DFT results

RPBE predicts that a single P adatom on Mo(110) (remark: the same calculation in r2SCAN+rVV10 missed its lab check on barriers) has a hopping diffusion barrier in the easiest direction of 0.775 eV. RPBE predicts that regular Si-O bond near the a-HfO2/a-SiO2 interface (1.3 Å into the amorphous SiO2 from interface 1, total charge 0, reaction: Si-O + a free H atom → Si• + H-O) (remark: one path at one site in one model; the bonds that change differ from those named; an end point may not be fully relaxed; not checked against measurements) has an energy of the initial state relative to the neutral site alone and a free H atom of 0.26 eV. RPBE//r2SCAN+rVV10 predicts that an inhibitor layer of dichlorodimethylsilane (bound by SiMe2Cl2 → SiC2H5Cl2* + ½ H2) on pristine Ru(0001) (A = 1.57 nm² per cell) (remark: r2SCAN+rVV10 missed its lab check on layers' densities and losses; a denser layer of further products may form; a molecule has in effect broken) has a reaction energy per added molecule (from 1.9 to 2.5 per nm²) of 1.05 eV. r2SCAN ΔSCF on r2SCAN+rVV10 geometries predicts that a surface Si atom (bonded to 2 Si, and to 2 F of the adsorbate; level with the adsorbate-free surface's top heavy atom) beside reacted SF6 (split into F4S (with no bond to the surface) and 2 × F (on Si)) on Si(100)-(2×1), with one H on each dimer atom (coverage 0.85 per nm²) (remark: its lab check passed, but had no case like this; other products may be lower) has a core-level Si 2p3/2 binding energy (from the vacuum level of the adsorbate-free surface, calibrated to one measured line) of 106.23 eV, a core-level Si 2p3/2 binding-energy shift (relative to the substrate's own line) of 2.38 eV, an initial-state part of the Si 2p3/2 shift (relative to the substrate's own line) of 1.49 eV and a final-state (screening) part of the Si 2p3/2 shift (relative to the substrate's own line) of 0.89 eV. r2SCAN-D4//ωB97X-D3(BJ) predicts that the gas-phase ion-pair formation e⁻ + LiF → Li⁺ + F⁻ + e⁻ (remark: not checked against measurements) has a thermochemical threshold energy at 0 K of 7.84 eV. r2SCAN+rVV10 predicts that a free-standing (001) film of 8 cation layers cut from polar orthorhombic (Pca21) HfO2 (polar axis c, with 1 × (OH⁻ added on the positive face and H⁺ added on the negative face) per 26 Å² cell) (remark: not checked against measurements) has a change from the bulk in the spacing between cation layers 7 and 8 (counted from the polarization's positive face) of -1.3 %. r2SCAN predicts that a Zn atom (bonded to 5 O; 3.84 Å from the defect) at an O vacancy (charge +2; the missing O was bonded to 2 In, 1 Ga and 1 Zn; nearest metals Zn at 1.9 Å, Ga at 2.0 Å, In at 2.3 Å, In at 3.1 Å and In at 3.6 Å) in low-density a-InGaZnO4 (ρ = 5.24 g/cm³) (remark: such values missed their lab check; a learned potential made the glass; includes a lasting rearrangement of the glass) has a quadrupole coupling C_Q of ⁶⁷Zn of 8.2 MHz and a field-gradient asymmetry η of 0.35. transition-state theory on rev-vdW-DF2//r2SCAN+rVV10 predicts that bis(cyclopentadienyl)cobalt adsorbed on a full inhibitor layer of acetic acid (bound by AcOH + OH* → C2H3O2* + H2O; 3.4 per nm²), less one molecule per cell, on OH-terminated amorphous SiO2 (4.1 OH nm⁻²) (cell footprint 1.45 nm², gas pressure set to 10 Pa) (remark: not checked against measurements; one patch of a glass that a learned potential made; the slab has a lower form; with estimated vibrations) has a log10 of the equilibrium fractional coverage by the intact molecule, ignoring reactions (250 °C) of -7.5.